clean TiN(100) surface, Cl atom (bonded to Ti of the surface) of reacted SiHCl3 (split into Cl2HSi (on Ti) and Cl (on Ti)), 0.86 nm⁻² coverage by PBEsol ΔSCF on r²SCAN+rVV10 geometries (remark: not checked against measurements; other products may be lower) → Cl 2p3/2 BE shift (after adding the work function of the surface without adsorbates, reference: Cl attached to Si in SiHCl₃ vapor) -5.69 eV
two-terminal structure with fcc Ir(111) leads joined by a bcc Mo(110) film of 2 atomic layers, films in order from the bottom, supercell of 15/14/15 surface cells, strained ≤ 1.4% to match, close-packed rows of each film at 11° then 11° to those of the film below, no misorientation between the two leads by LAK + Landauer transport (remark: the same calculation in r2SCAN missed its lab check on sharp joins of pure metals; an idealized interface; a layer is distorted or partly rebuilt; a lower structure may exist) → area-specific resistance 1.69 fΩ m², mean probability of electron backscattering at the interface 75.8 %, Landauer conductance per unit area 0.4477 ×10¹⁵ S/m²